LDA predicts that C$_{5}$Ge$_{2}$Si$_{7}$ (R3m) (under 1 GPa pressure) has a N(E) within ~0.4 eV of E$_{F}$ of 0.184 states/eV per atom.
PBEsol predicts that Co$_{2}$Mn$_{3}$Ni$_{2}$Pt (Fmm2) (-1.2% equibiaxial strain in (001)) (remark: doubtful) has a N(E) within ~0.4 eV of E$_{F}$ of 1.160 states/eV per atom, a largest local spin magnetic moment μ$_{spin}$ of 2.755 μ_B, a strain energy of 3.754 meV/atom and a direction-averaged in-plane stress σ$_{ip}$ (positive for tension) of -4.537 GPa.
r²SCAN predicts that AgAuTl2Te8 (P-1) has a N(E) within ~0.4 eV of E$_{F}$ of 0.493 states/eV per atom.
r²SCAN+D3(BJ) predicts that Nb4Se3S5 (Cm) (Cm order with 58% unlike pairs) has a N(E) within ~0.4 eV of E$_{F}$ of 0.518 states/eV per atom.
PBEsol predicts that Al$_{3}$CTi$_{5}$ (P6$_{3}$/mcm) (lattice fixed to that of Zr$_{5}$Al$_{3}$C) has a N(E) within ~0.4 eV of E$_{F}$ of 1.030 states/eV per atom.
HSE06 gives Au$_{6}$ScZn (Cm) a N(E) within ~0.4 eV of E$_{F}$ of 0.353 states/eV per atom.
r²SCAN gives CoCu$_{2}$S$_{3}$ (Pmmn) a N(E) within ~0.4 eV of E$_{F}$ of 0.590 states/eV per atom.
rVV10 predicts that C$_{10}$H$_{6}$F$_{2}$AuI$_{4}$N$_{2}$ (P$\bar{1}$) (remark: doubtful: the average over energy may be far from the value at the Fermi level itself, and can even change the other way) has a N(E) within ~0.4 eV of E$_{F}$ of 0.111 states/eV per atom.
rev-vdW-DF2 predicts that Ba$_{5}$Ca$_{2}$Sr$_{3}$Zn$_{2}$ (I4mm) (I4mm atomic arrangement with 53% mixed pairs) has a N(E) within ~0.4 eV of E$_{F}$ of 1.241 states/eV per atom.
HISS gives In$_{3}$Pd$_{4}$Sn$_{3}$ (P2/c) a N(E) within ~0.4 eV of E$_{F}$ of 0.297 states/eV per atom.
BEEF-vdW predicts that Al6PSb5 (Pmmm) (at 6 GPa) has a N(E) within ~0.4 eV of E$_{F}$ of 0.463 states/eV per atom.
r²SCAN predicts that Co$_{3}$Mn$_{5}$Ni$_{6}$ (Cm) has a N(E) within ~0.4 eV of E$_{F}$ of 1.038 states/eV per atom, a spin polarization near the Fermi level of -14.84 % and a largest local spin magnetic moment μ$_{spin}$ of 3.206 μ_B.
PBEsol gives In$_{2}$SSn (Cm) a N(E) within ~0.4 eV of E$_{F}$ of 0.355 states/eV per atom and an E − E(I$\bar{4}$2d ordering) of 88.93 meV/atom.
HSE06 predicts that Ag3AlS4 (Fmm2) has a N(E) within ~0.4 eV of E$_{F}$ of 0.516 states/eV per atom.
mBEEF predicts that WSi2 (Pnma) (+0.8% biaxial strain in the (001) plane) has a N(E) within ~0.4 eV of E$_{F}$ of 0.097 states/eV per atom.
HSE06 gives Ag$_{3}$Al$_{4}$Ir$_{6}$Rh$_{3}$ (Cm) (under 6 GPa pressure) a N(E) within ~0.4 eV of E$_{F}$ of 0.566 states/eV per atom.